First-principles data

GeSi2C3 (#36) by r2SCAN+rVV10 => energy of formation -0.1 eV/atom
BiAl2O3F3 (#62) by r2SCAN+D4 => bulk modulus 64 GPa
CaGa2SiAs4 (#121) by r²SCAN => volume 25 Å³/atom
Co9Ga8Sn2 (P4/mmm) by r²SCAN (remark: the magnetic order is undecided) => largest atomic moment 0.87 μB, magnetisation 0.04 T, size of the spin polarisation at Fermi level 11 %, lead of parallel spins over the best other order -36.5 meV per magnetic atom
Ba21OSe6S8F12 (#157) by r²SCAN => density 4.70 g/cm³, energy above competing phases 30 meV/atom, cohesive energy 5.04 eV/atom
Sr3B2N4 (Pm-3m), (110) surface by r²SCAN => surface energy 1.1 J/m2
V4Mo3Tc (Pmmm), (012) surface by r²SCAN => surface energy 2.9 J/m2
Bi4TeSe5 (#166) by r2SCAN+rVV10 => energy of formation -0.4 eV/atom
Os4GeSi3 (P21) by r²SCAN => net moment 0.0 μB/atom
Ba3SnO5 (#123) by BEEF-vdW => net moment 0.0 μB/atom
Os2AsP3 (Pm) by r2SCAN+rVV10 => shear modulus 162 GPa, Young's modulus 389 GPa
Cu3MoAsSe3 (#36) by r²SCAN => net moment 0.0 μB/atom
Cs2LiAlAs2 (101) surface (#59) by r2SCAN+rVV10 => ionization energy 3.1 eV
KTbS2 (0001) surface (#166) by r²SCAN => surface energy 0.6 J/m2
Mg2Sc2O5 (Pbam) by r²SCAN => energy of formation -3.4 eV/atom
Sr2Pd2Au15 (#166) by r²SCAN => energy of formation -0.3 eV/atom
Mg2FeMoN4 (#7) by r²SCAN => largest atomic moment 3.10 μB, magnetisation 0.00 T, lead of parallel spins over the best other order -24 meV per magnetic atom
La5IrAs4 (I4/m), neutral La vacancy, La-rich by r2SCAN+rVV10 => defect formation energy 6.4 eV
AuIn (#194) by r²SCAN => density 11.59 g/cm³, energy above competing phases -20 meV/atom, cohesive energy 3.19 eV/atom, states at Fermi level 0.41 per eV per atom
Li2Ba3(O2)4 (#15) by HSE06 => energy of formation -1.7 eV/atom
Sr2ScGaSe5 (#36) by HSE06 => net moment 0.0 μB/atom
NaLaBiSb3O11 (#195) by r²SCAN => bulk modulus 124 GPa
La10Zn6O21 (#4) by r2SCAN+U => density 6.62 g/cm³, energy above competing phases 54 meV/atom
MnSi2O5 (#15) by r2SCAN+U => volume 10 Å³/atom